Simulation summary

formula & symmetry & system & experiment & method & remark & result \\
\hline
BiBaKO$_4$ & I4mm, #107 & - & - & r2SCAN+rVV10 & - & bulk modulus 88 GPa \\
Bi$_3$Y$_{12}$SbO$_{28}$ & C2/m, #12 & - & - & r2SCANh & - & volume 13.6 Å³/atom \\
HgCu$_2$GeSe$_2$S$_2$ (001) & C2, #5 & - & - & DFT (r2SCAN) & - & surface energy 0.39 J/m2 \\
columbite-type V$_2$NiO$_6$ & - & - & - & r2SCAN+U & - & bulk modulus 168 GPa \\
SnSb$_2$Te$_4$ & R-3m, #166 & - & density = 6.493 g/cm³ (trigonal, calculated from lattice parameters) & r2SCAN+rVV10 & - & density 6.33 g/cm³; energy above competing phases 0 meV/atom; cohesive energy 2.87 eV/atom \\
Pb$_2$Ti$_6$O (0001) & P-3m1, #164 & - & - & RPBE & on (0001), next to Ti & barrier to splitting gaseous CH4 in RPBE 0.805 eV; transition-state energy for splitting CH4 in RPBE 0.80 eV; energy of CH4's fragments side by side in RPBE -1.31 eV \\
Ir$_6$Ca$_4$O$_{19}$ & I23, #197 & - & - & DFT (r2SCAN) & - & shear modulus 35 GPa; Young's modulus 93 GPa \\
Ga$_4$HgP$_4$Se & R3m, #160 & Ag incorporated on the Hg sublattice & - & the study of a defect (r2SCAN, against HSE06's band edges) & - & defect's formation energy in mid-gap, under the growth that favours it 0.34 eV \\